r2SCAN meta-GGA run on hexagonal SiC (P63mc), Na interstitial at the Si-core 90° basal Shockley partial dislocation, 4H polytype, Burgers vector 1/3⟨1-100⟩, line along ⟨11-20⟩, glide plane (0001), core structure: glide set, with the double-period reconstruction, one defect per 12.3 Å of line (remark: this method missed its lab check in Si) finished: defect–dislocation interaction energy, attraction counted as positive, Fermi energy 0.48 eV above the valence band edge = 1.92 eV, defect–dislocation interaction energy, attraction counted as positive, Fermi energy 2.4 eV above the valence band edge = 1.92 eV
r2SCAN meta-GGA run on cubic Si (Fd-3m), V_Si at a 90° Shockley partial, Burgers vector 1/6⟨112⟩, line along ⟨110⟩, glide plane (111), core structure: glide set, with the double-period reconstruction, one defect per 15.4 Å of line (remark: this method missed its lab check) finished: segregation energy to the dislocation for charge state 0, sign chosen so that positive means attraction = 2.02 eV
HSE06 on r2SCAN geometries run on cubic GaAs (F-43m), Cu interstitial at the Ga-core 30° Shockley partial dislocation, Burgers vector 1/6⟨112⟩, line along ⟨110⟩, glide plane (111), core structure: glide set, with its core atoms paired along the line, one defect per 16.0 Å of line (remark: the same calculation in r2SCAN missed its lab check in Si; includes the potential of a charged line, which depends on the cell) finished: defect–dislocation interaction energy, attraction counted as positive, Fermi energy 0.42 eV above the valence band edge = 0.66 eV, defect–dislocation interaction energy, attraction counted as positive, Fermi energy 1.27 eV above the valence band edge = 0.66 eV
r2SCAN meta-GGA run on hexagonal GaN (P63mc), Fe_Ga at an a-type edge threading dislocation, Burgers vector 1/3⟨11-20⟩, line along [0001], glide plane (1-100), core structure: 5/7 ring, one defect per 10.4 Å of line (remark: this method missed its lab check in Si) finished: binding energy to the dislocation, positive if they attract, Fermi level 51% of the way up the gap, charge +1 at the core and 0 in the bulk = 0.98 eV, segregation energy to the dislocation for charge state +1, sign chosen so that positive means attraction = 2.18 eV, segregation energy to the dislocation for charge state 0, sign chosen so that positive means attraction = 0.53 eV
r2SCAN on PBEsol geometries run on cubic Mo (Im-3m), Ni solute substituting for Mo at the 71° mixed dislocation with Burgers vector 1/2⟨111⟩, b = 1/2⟨111⟩, line direction ⟨111⟩, slip plane (110), defect spacing of 8.1 Å along the line (remark: this method missed its lab check in other metals) finished: binding energy to the dislocation (positive = attractive) = 1.42 eV
r2SCAN meta-GGA run on cubic Ge (Fd-3m), substitutional Al on the Ge site at the 30° Shockley partial dislocation, Burgers vector 1/6⟨112⟩, line along ⟨110⟩, glide plane (111), core structure: glide set, with its core atoms paired along the line, one defect per 16.1 Å of line (remark: this method missed its lab check in Si) finished: defect–dislocation interaction energy, attraction counted as positive, Fermi energy 0.09 eV above the valence band edge = 0.22 eV, defect–dislocation interaction energy, attraction counted as positive, Fermi energy 0.23 eV above the valence band edge = 0.22 eV